Calculated properties

According to DFT-r2SCAN, interstitial Fe at the 90° Shockley partial in Si (No. 227) (Burgers vector 1/6⟨112⟩, line along ⟨110⟩, glide plane (111), core structure: glide set, with the single-period reconstruction, one defect per 15.4 Å of line) (remark: this method missed its lab check; for the charge and state that HSE06 prefers; the clean core has a lower form, which was corrected for) has a defect–dislocation interaction energy at defect charge q = +1, with attraction counted as positive of 0.26 eV and a defect–dislocation interaction energy at defect charge q = 0, with attraction counted as positive of 0.43 eV. According to r²SCAN on PBEsol geometries, V on Cu's site at the 1/2⟨110⟩ 60° dislocation in Cu (No. 225) (b = 1/2⟨110⟩, line direction ⟨110⟩, slip plane (111), defect spacing of 7.6 Å along the line) (remark: this method missed its lab check) has a defect–dislocation interaction energy, with attraction counted as positive of 0.17 eV. According to RPBE on PBEsol geometries, interstitial Cl at the 1/2⟨110⟩ edge dislocation in Ir (Fm-3m) (Burgers vector 1/2⟨110⟩, line along ⟨112⟩, glide plane (111), one defect per 9.4 Å of line) (remark: the same calculation in r2SCAN missed its lab check in other metals) has a defect–dislocation interaction energy, with attraction counted as positive of 6.09 eV. According to r²SCAN on PBEsol geometries, Ni on Ru's site at the prismatic ⟨a⟩ edge dislocation in Ru (No. 194) (Burgers vector b = 1/3⟨11-20⟩, dislocation line ∥ [0001], glide plane (1-100), defect spacing along the line 8.5 Å) (remark: this method missed its lab check in other metals) has a defect–dislocation interaction energy, with attraction counted as positive of 0.67 eV. According to dielectric-dependent r²SCAN hybrid on r²SCAN geometries, Si on As's site at the As core of the 30° Shockley partial in GaAs (gallium arsenide) (No. 216) (Burgers vector 1/6⟨112⟩, line along ⟨110⟩, glide plane (111), core structure: glide set, with its core atoms paired along the line, one defect per 16.0 Å of line) (remark: the same calculation in r2SCAN missed its lab check in Si; includes the potential of a charged line, which depends on the cell) has a defect–dislocation interaction energy at defect charge q = -1, with attraction counted as positive of 0.65 eV. At the DFT-r2SCAN level, H on N's site at the threading mixed (a+c) dislocation in GaN (gallium nitride) (No. 186) (b = 1/3⟨11-23⟩, line direction [0001], slip plane (1-100), lowest-energy core found, one defect every 10.4 Å along the line) (remark: this method missed its lab check in Si; may not be converged with the cell's size; the clean core glided as it trapped holes) shows a segregation energy to the dislocation with EF at VBM + 0.5 eV, sign chosen so that positive means attraction of 3.03 eV and a segregation energy to the dislocation with EF at VBM + 1.99 eV, sign chosen so that positive means attraction of 3.85 eV. At the RPBE on PBEsol geometries level, Ga on Mo's site at the 1/2⟨111⟩ edge dislocation in Mo (No. 229) (b = 1/2⟨111⟩, line direction ⟨112⟩, slip plane (110), defect spacing of 7.7 Å along the line) (remark: the same calculation in r2SCAN missed its lab check in other metals) shows a defect–dislocation interaction energy, with attraction counted as positive of 0.67 eV. According to DFT-PBEsol, Hf on Al's site at the 1/2⟨110⟩ edge dislocation in Al (No. 225) (b = 1/2⟨110⟩, line direction ⟨112⟩, slip plane (111), defect spacing of 9.8 Å along the line) (remark: the same calculation in r2SCAN missed its lab check) has a defect–dislocation interaction energy, with attraction counted as positive of 0.15 eV. According to HSE06 on r²SCAN geometries, interstitial H at the C core of the basal 90° Shockley partial in SiC (P63mc) (4H polytype, Burgers vector 1/3⟨1-100⟩, line along ⟨11-20⟩, glide plane (0001), core structure: glide set, with the single-period reconstruction, one defect per 12.3 Å of line) (remark: the same calculation in r2SCAN missed its lab check in Si; the clean core has a lower form, which was corrected for) has a binding energy to the dislocation (positive = attractive) for a mid-gap Fermi level, charge state 0 at the core and +1 in the bulk of 1.92 eV and a defect–dislocation interaction energy at defect charge q = -1, with attraction counted as positive of 1.87 eV. According to dielectric-dependent r²SCAN hybrid on r²SCAN geometries, Ni on Ge's site at the 30° Shockley partial in Ge (No. 227) (Burgers vector 1/6⟨112⟩, line along ⟨110⟩, glide plane (111), core structure: glide set, with its core atoms paired along the line, one defect per 16.1 Å of line) (remark: the same calculation in r2SCAN missed its lab check in Si; an electronic state is unsure) has a binding energy to the dislocation (positive = attractive) for a mid-gap Fermi level, charge state -2 at the core and -1 in the bulk of 0.75 eV. According to DFT-r2SCAN, interstitial Li at the In core of the Lomer edge dislocation in InP (indium phosphide) (No. 216) (Burgers vector 1/2⟨110⟩, line along ⟨110⟩, glide plane (001), core structure: 5/7 ring, one defect per 16.7 Å of line) (remark: this method missed its lab check in Si; includes the potential of a charged line, which depends on the cell; the crystal between the cell's cores is strongly sheared) has a segregation energy to the dislocation with EF at VBM + 0.37 eV, sign chosen so that positive means attraction of 0.47 eV and a segregation energy to the dislocation with EF at VBM + 0.61 eV, sign chosen so that positive means attraction of 0.47 eV. At the RPBE on PBEsol geometries level, interstitial Cl at the 1/2⟨111⟩ screw dislocation in W (No. 229) (1/2⟨111⟩ dislocation, line along ⟨111⟩, one defect every 8.2 Å along the dislocation) (remark: the same calculation in r2SCAN missed its lab check) shows a defect–dislocation interaction energy, with attraction counted as positive of 3.79 eV. According to DFT-PBEsol, Nb on Au's site at the 1/2⟨110⟩ 60° dislocation in Au (Fm-3m) (Burgers vector 1/2⟨110⟩, line along ⟨110⟩, glide plane (111), one defect per 8.7 Å of line) (remark: the same calculation in r2SCAN missed its lab check in other metals; only the best place tried, as it's hardly bound or is repelled) has a defect–dislocation interaction energy, with attraction counted as positive of -0.07 eV. According to RPBE on PBEsol geometries, the Rh vacancy at the 1/2⟨110⟩ edge dislocation in Rh (No. 225) (b = 1/2⟨110⟩, line direction ⟨112⟩, slip plane (111), defect spacing of 9.3 Å along the line) (remark: the same calculation in r2SCAN missed its lab check in other metals) has a defect–dislocation interaction energy, with attraction counted as positive of 0.68 eV. According to r²SCAN on RPBE geometries, interstitial N at the 1/2⟨110⟩ edge dislocation in Ni (No. 225) (b = 1/2⟨110⟩, line direction ⟨112⟩, slip plane (111), defect spacing of 8.7 Å along the line) (remark: this method missed its lab check) has a defect–dislocation interaction energy, with attraction counted as positive of 0.66 eV. According to DFT-PBEsol, Ga on Ti's site at the prismatic ⟨a⟩ edge dislocation in Ti (No. 194) (Burgers vector b = 1/3⟨11-20⟩, dislocation line ∥ [0001], glide plane (1-100), defect spacing along the line 9.2 Å) (remark: the same calculation in r2SCAN missed its lab check in other metals) has a defect–dislocation interaction energy, with attraction counted as positive of 0.29 eV.